Computed values

the dissociation of adsorbed CH₃CHCH₂ into adsorbed CH₃CHCH and H on Mo(110) was studied in rev-vdW-DF2 (remark: not checked against measurements), where its reaction energy relative to isolated adsorbed species, without coadsorbate interactions equals -0.51 eV.
Within r2SCAN+rVV10//rev-vdW-DF2, the reaction CH2C(O)CHC(CH2)O* → CH2C(CH)O* + CH2CO* on Ru(10-15) (remark: not checked against measurements) is found to have a reaction energy relative to isolated adsorbed species, without coadsorbate interactions of 0.26 eV.
The reaction GeH4 → GeH3* + H* (with the H going to the surface's O, opening one of the surface's Si-O bonds) on amorphous SiO₂ dried to 1.4 free OH per nm², with strained Si atoms exposed (1.45 nm² cell) was studied in r2SCAN+rVV10 (remark: not checked against measurements; one patch of a glass that a learned potential made; the slab has a lower form), where its ΔE_rxn (separated reactants → adsorbed products) equals -1.10 eV.